Formula & System & Method & Remark & Result \\
\hline
SiO2 (amorphous, 4.1 surface OH per nm²) & C atom (in a molecule with no bond to the surface; bonded to 3 H and C) of intact adsorbed RuCpEt(CO)2, surface coverage 0.69 nm⁻² & r2SCAN+rVV10 & one small patch, and a learned potential made the glass; the surface is metastable, as it has a lower form & minimum C–H bond length 1.09 Å; maximum C–H bond length 1.10 Å; interatomic distance between bonded C atoms 1.52 Å; vertical distance above the highest heavy atom of the adsorbate-free surface 1.4 Å \\
clean Ru(0001) surface & C atom (in C2H6ClSi; bonded to 3 H and Si, and to Ru of the surface) of reacted SiMe2Cl2 (split into C2H6ClSi (on Ru) and Cl (on Ru)), surface coverage 0.99 nm⁻² & r2SCAN+rVV10 & other products may be lower & minimum C–H bond length 1.09 Å; maximum C–H bond length 1.12 Å; d(C–Si) 1.90 Å; adsorbate–substrate bond distance d(C–Ru) 2.60 Å; vertical distance above the highest heavy atom of the adsorbate-free surface 2.6 Å \\
half-monolayer (2×1) phase of O in triply coordinated sites on Mo(110) & C atom (in C9H17N2Zr; bonded to 3 H and N; one of 4 alike) of reacted ZrCp(NMe2)3 (split into C9H17N2Zr (on Mo and O) and C2H6N (on Mo)), surface coverage 0.89 nm⁻² & r2SCAN+rVV10 & other products may be lower & minimum C–H bond length 1.09 Å; maximum C–H bond length 1.10 Å; d(C–N) 1.46 Å; vertical distance above the highest heavy atom of the adsorbate-free surface 2.3 Å \\
monoclinic HfO2(001) after amination, with bridge-bonded NH2 at 3.8 nm⁻² and bridge-bonded OH at 3.8 nm⁻² & C atom (in C3H9Si; bonded to 3 H and Si; one of 3 alike) of the adsorbed product of the step N-H* + SiMe3(NMe2) → N-SiMe3* + HNMe2, surface coverage 0.95 nm⁻² & r2SCAN+rVV10 & the surface is metastable, as it has a lower form; the product may have lower forms & minimum C–H bond length 1.09 Å; maximum C–H bond length 1.10 Å; d(C–Si) 1.87 Å; vertical distance above the highest heavy atom of the adsorbate-free surface 2.4 Å \\
clean α-Al2O3(0001) & C atom (bonded to 2 H, C and Ga, and to Al of the surface) of intact adsorbed GaEt3, surface coverage 0.73 nm⁻² & r2SCAN+rVV10 & at best metastable, as a reacted form is lower & minimum C–H bond length 1.10 Å; maximum C–H bond length 1.11 Å; interatomic distance between bonded C atoms 1.54 Å; d(C–Ga) 2.29 Å; adsorbate–substrate bond distance d(C–Al) 2.07 Å; vertical distance above the highest heavy atom of the adsorbate-free surface 2.5 Å \\